compound, space group, system, functional, remark, result
tetragonal AuAl, P4/nmm, "(0 0 1) slab, slab thickness = 5.3 Å", r2SCAN+D4, doubtful, electronic DOS in a window of about ±0.2 eV centered on the Fermi energy 0.281 states/eV per atom
Mg2IrZn2, C2/c, "(110) surface, 8.5 Å film", DFT-r2SCAN, -, electronic DOS in a window of about ±0.2 eV centered on the Fermi energy 0.360 states/eV per atom
Hf6CuTe2, P-62m, "(10-10) surface, 6.5 Å film", vdW-DF3-opt1, -, electronic DOS in a window of about ±0.2 eV centered on the Fermi energy 1.421 states/eV per atom
orthorhombic Zr₂AuB₂, Cmmm, -, MVS, -, electronic DOS in a window of about ±0.2 eV centered on the Fermi energy 0.485 states/eV per atom
triclinic VGa₂Al₈, P1̄, "(0 0 1) slab, slab thickness = 20.8 Å", DFT-HSE06, -, electronic DOS in a window of about ±0.2 eV centered on the Fermi energy 0.399 states/eV per atom
orthorhombic PtAuGa₂, Pmc2₁, "(0 1 0) slab, slab thickness = 12.7 Å", DFT-r2SCAN, -, electronic DOS in a window of about ±0.2 eV centered on the Fermi energy 0.237 states/eV per atom
cubic ZnInSn, F4̄3m, "(1 1 0) slab, slab thickness = 4.6 Å", DFT-PBEsol, doubtful, electronic DOS in a window of about ±0.2 eV centered on the Fermi energy 0.542 states/eV per atom
rhombohedral Ba₂SrAg, R3m, -, HISS, -, electronic DOS in a window of about ±0.2 eV centered on the Fermi energy 1.084 states/eV per atom; average band velocity magnitude at E_F 2.593 10⁵ m/s